* Cs2RbRhF6 (R-3), [11-20], [0001] shear strain component = +0.75%: GGA-PBEsol mean nearest-neighbour (NN) spacing 2.276 Å, minimum first-shell coordination distance d_min of Rb 2.613 Å, maximum first-shell bond length around rubidium 2.636 Å
* ordered In0.8Ga0.2P0.4Sb0.6 (R3m), ε_biax = +2.4% in the (0001) plane: r²SCAN length of lattice vector a 4.497 Å, lattice parameter c 53.27 Å, volumetric mass density 5.107 g/cm³, mean nearest-neighbour (NN) spacing 2.657 Å, minimum first-shell coordination distance d_min of P 2.560 Å, maximum first-shell bond length around phosphorus 2.693 Å
* ordered Ga0.2Al0.8Sb0.6As0.4 (R3m): GW (G0W0 from r2SCAN) calculated bandgap 0.91 eV
* B2 MgSc (Pm-3m): HSE mean density of states in a window of roughly ±0.4 eV centred on EF 0.774 states/eV per atom
* K2NiF4-type Ca2SiO4 (I4/mmm): MS2 calculated bandgap 4.80 eV
* ordered Mg0.25Zn0.25Cd0.25Hg0.25Se (I-4): DD-RSH-CAM calculated bandgap 2.06 eV
* Pd3O8 (R-3), at the lattice parameters of Ni3O8: PBEsol+SOC mean density of states in a window of roughly ±0.4 eV centred on EF 0.503 states/eV per atom
* Ti2CuAl (Amm2): r2SCAN+SOC E_form -0.22 eV atom⁻¹
* SrPbHf2S4O2 (Imm2): GGA-PBEsol mean nearest-neighbour (NN) distance of sulfur for a coordination number of 2 2.535 Å
* Zr2TaAuN (P4/mmm): MACE-MPA-0 (machine-learned potential) c44 61.83 GPa, Voigt-Reuss-Hill Poisson ratio ν_VRH 0.328, longitudinal wave speed cL in a polycrystal 4.918 km s⁻¹, speed of sound (shear waves, polycrystal) 2.490 km s⁻¹, θD from elastic constants 325.1 K
* ScTaO2 (R3m): HSE (remark: doubtful: it includes the strain energy of another functional's geometry) E_form -2.01 eV atom⁻¹
* Ti3HfC3N (Amm2): HSE (remark: doubtful: it includes the strain energy of another functional's geometry) E_form -1.22 eV atom⁻¹